First-principles data

Within DFT (r2SCAN), K2Sb4S7 (R-3m) is found to have a formation energy per atom of -0.5 eV/atom.